AgBiS2 (R-3m): calculated and measured properties

Lattice constant a: calculated: r2SCAN 4.026 Å; PBEsol 3.989 Å; PBE 4.047 Å | expt.: 4.07 Å (β, matildite)
Lattice constant c: calculated: PBEsol 18.48 Å; r2SCAN 18.99 Å; PBE 19.08 Å | expt.: 19.06 Å (β, matildite)